Computed values

HSE12s gives a (001) film of YSc2Te4 (about 13 Å thick (on the ordered crystal's own axes), with S for the outermost Te) a density of states within about 0.2 eV of the Fermi level of 0.491 states/eV per atom.
DFT (PBEsol) predicts that tetragonal double perovskite strontium zinc tungstate has a theoretical widest gap near the Fermi level of 3.010 eV and a theoretical gap between filled and empty levels of 3.010 eV.